First-principles data

DFT (PBE) predicts that Ga4Ir2Pt2Y3 (Immm) has a G-modulus of 21.6 GPa and a Young's modulus E of 61 GPa.